Calculated properties

| crystal | space group | method | remark | formation energy referenced to the Pm3̄m phases of RuAl and NiAl [meV per atom] |
|---|---|---|---|---|
| NiRu₂Al₃ | #164 | revPBE | doubtful: it includes the strain energy of another functional's geometry | -58.80 |